r2SCAN+rVV10 predicts that Sr2C2At in No. 15 has an average volume per atom of 26 Å3/atom.
r²SCAN predicts that CoAl12 in No. 204 has an avg. Bader charge (Co) of -2.72 e and an avg. Bader charge (Al) of 0.23 e.
r2SCAN shifted to the HSE06 gap predicts that BaHfN2 in I-42d has a static refractive index n(0) of 2.41, an optical dielectric constant of 5.80, a real part of the complex refractive index at 589 nm of 2.54, a Δn(λ → ∞) of 0.087, a birefringence (λ = 589 nm) of 0.099 and a V_d of 14.
r2SCAN+rVV10 predicts that PtSbTe in Pmn21 has a N_5d(E_F) of Pt in states/(eV·Pt atom) of 0.48, a N_5s(E_F) of Sb in states/(eV·Sb atom) of 0.14, a N_5p(E_F) of Sb in states/(eV·Sb atom) of 0.35, a N_5s(E_F) of Te in states/(eV·Te atom) of 0.063 and a N_5p(E_F) of Te in states/(eV·Te atom) of 0.45.